Calculated properties

Q: What does r2SCAN on r2SCAN+rVV10 geometries give for a C atom (in a molecule with no bond to the surface; bonded to 3 H and C; one of 2 alike) of intact adsorbed acetylacetone (enol) on non-crystalline SiO2 carrying 4.1 OH per nm² of surface (coverage = 0.69/nm2) (remark: one small patch, and a learned potential made the glass; the surface is metastable, as it has a lower form)?
A: The Bader charge on C in the ground state is -0.01 e, the Bader charge of C with the core hole (hole charge included) is -1.15 e, the ΔN_Bader of the adsorbate (core-hole state minus ground state, overestimates charge transfer) is 0.06 and the max–min spread in initial-state C 1s chemical shifts among like atoms is 0.08 eV.